First-principles data

r²SCAN run on YCuSi (yttrium copper silicide) [P6_3/mmc] finished: colour CIELAB (L*) = 74, colour CIELAB (a*) = 9, colour CIELAB (b*) = 22, colour CIELAB (C*) = 24
r2SCAN+rVV10 run on Cs3Sn2Br7 (cesium tin bromide) [I4/mmm] finished: electrons per atom (filled shells, Cs 5p) = 6.0, band centre from the valence band top (filled shells, Cs 5p) = -9.13 eV, electrons per atom (filled shells, Sn 5s) = 1.9, band centre from the valence band top (filled shells, Sn 5s) = -6.14 eV, electrons per atom (filled shells, Sn 5p) = 1.6, electrons per atom (filled shells, Br 4p) = 5.5
r²SCAN run on CaCu3Zn2 [Cmcm] finished: field gradient Vzz (Ca) = 1.82 ×10²¹ V/m², field gradient's asymmetry (Ca) = 0.70, quadrupole coupling size (Ca) = 1.80 MHz, highest NQR line (Ca) = 0.365 MHz, field gradient Vzz (Zn) = 2.79 ×10²¹ V/m², field gradient's asymmetry (Zn) = 0.27
r²SCAN run on intermetallic ZrNiRhAl [F-43m] finished: volume = 15.0 Å³ per atom
r²SCAN run on intermetallic Nb2MnNi3 [P6_3/mmc] finished: elastic constant (C11) = 343 GPa, elastic constant (C12) = 108 GPa, elastic constant (C13) = 130 GPa, elastic constant (C33) = 342 GPa, elastic constant (C44) = 92.4 GPa
r²SCAN run on intermetallic ZrTaNb [Imma] finished: mean Bader charge (Zr) = 1.20 e, mean Bader charge (Ta) = -0.73 e, mean Bader charge (Nb) = -0.47 e
r²SCAN run on zirconium digermanide [Fddd] (remark: metallic, and in good metals electrons carry most of the heat) finished: electronic thermal conductivity by Wiedemann Franz at 300 K = 44 W/(m K), bulk over shear modulus = 1.35, longitudinal sound speed = 5.71 km/s, transverse sound speed = 3.49 km/s, mean sound speed = 3.85 km/s, Debye temperature = 437 K, minimum lattice thermal conductivity = 1.0 W/(m K)
r²SCAN run on intermetallic Y5Ni2Cu [I4/mcm] finished: quadrupole coupling size (Cu) = 1.12 MHz, highest NQR line (Cu) = 0.559 MHz
HSE run on Li3Tl2NiO6 (lithium thallium nickel oxide) [C2/m] finished: calculated band gap = 2.03 eV
r2SCAN+rVV10 run on B2 Ba3 Se6 [C2/m] finished: formation energy = -1.38 eV per atom
r2SCAN+U+rVV10 run on CuZn2Cl6 [C2/c] finished: magnetisation = 0.055 T
r²SCAN run on Ca4Y3S8 (calcium yttrium sulfide) [C2/m] finished: plasma frequency = 2.60 eV, rms Fermi velocity = 6.00 ×10⁵ m/s, resistivity times mean free path = 44.6 ×10⁻¹⁶ Ω m², lowest plasma frequency = 2.05 eV, highest plasma frequency = 3.01 eV, resistivity times mean free path along best axis = 33.7 ×10⁻¹⁶ Ω m²
r2SCAN+rVV10 run on C17H14O3S2 [P-1] finished: nearest neighbours (C–H) = 1.08 Å, nearest neighbours (C–O) = 1.21 Å, nearest neighbours (C–C) = 1.36 Å, nearest neighbours (C–S) = 1.75 Å
r2SCAN+U run on YBi3Cr4O12 (yttrium bismuth chromium oxide) [Pm] finished: electron density of states mass = 3.0 m_e, effective density of conduction states at 300 K = 1.3e+20 per cm³, distance to the next conduction band of its spin = 0.00 eV, hole mass = 2.1 m_e, hole density of states mass = 3.2 m_e, effective density of valence states at 300 K = 1.4e+20 per cm³
r2SCAN+U run on SrAgCrF6 (strontium silver chromium fluoride) [P2_1/c] finished: mean Bader basin volume (Ag) = 18.1 Å³, mean Bader basin volume (Sr) = 17.1 Å³, mean Bader basin volume (Cr) = 7.4 Å³, mean Bader basin volume (F) = 14.0 Å³
r²SCAN run on Li2PbThS4 (lithium lead thorium sulfide) [P2/m] finished: nearest neighbours (Li–S) = 2.71 Å, nearest neighbours (Th–S) = 2.75 Å, nearest neighbours (Pb–S) = 2.93 Å
r²SCAN run on intermetallic NiSn3 [P6_3/m] finished: states at Fermi level with spin-orbit coupling = 0.35 per eV per atom
r²SCAN run on La8Rh3Ir [Cm] finished: formation energy = -0.58 eV per atom
r²SCAN run on intermetallic PdPt2Ga6 [P-3m1] finished: colour CIELAB (L*) = 87, colour CIELAB (a*) = 0.00, colour CIELAB (b*) = 27, colour CIELAB (C*) = 27
r²SCAN run on Na2CdPdF6 (sodium cadmium palladium fluoride) [P2_1/c] finished: formation energy = -2.32 eV per atom
r²SCAN run on TiAl2Ge (titanium aluminum germanide) [I4/mmm] finished: shear modulus = 81.3 GPa, Young's modulus = 199 GPa, Poisson ratio = 0.22, density = 4.67 g/cm³, hydrostatic bulk modulus = 118 GPa, universal anisotropy index = 0.39
r²SCAN run on intermetallic Mg5Cu2Ga5 [C2/m] finished: formation energy = -0.14 eV per atom
r²SCAN run on intermetallic Ba2Sr3Mg3 [Immm] finished: elastic constant (C44) = 7.2 GPa, elastic constant (C55) = 13.8 GPa, elastic constant (C66) = 14.3 GPa
r²SCAN run on intermetallic Zr2Ni9Sn [P4/mmm] finished: plasma frequency = 1.92 eV, rms Fermi velocity = 3.33 ×10⁵ m/s, resistivity times mean free path = 47.3 ×10⁻¹⁶ Ω m², lowest plasma frequency = 0.87 eV, highest plasma frequency = 2.27 eV, resistivity times mean free path along best axis = 34.1 ×10⁻¹⁶ Ω m²